gas-phase reaction SiH3Et → SiH2 + C2H6 | ωB97M-V//PBE0-D3(BJ) (remark: this method missed its lab check) | single-step barrier height in enthalpy at 298 K 292.0 kJ/mol | Gibbs free energy of activation at 298 K and 1 bar (one step) 289 kJ/mol | Gibbs free energy of activation at 500 K and 1 bar (one step) 287 kJ/mol | Gibbs free energy of activation at 700 K and 1 bar (one step) 286 kJ/mol
Si0.5Ge0.5(100), with OH on each dimer's Si and H on its Ge, on alternate sides of the row, after replacing 3.3 OH per nm² by F, reaction OH(surface) + 1/2 F2(g) → F(surface) + 1/2 O2(g) + 1/2 H2(g), periodic surface cell, 1.23 nm² in area | r2SCAN+rVV10 (remark: this method missed its lab check on metals; one random arrangement of the alloy) | mean reaction energy between zero coverage and this coverage -0.73 eV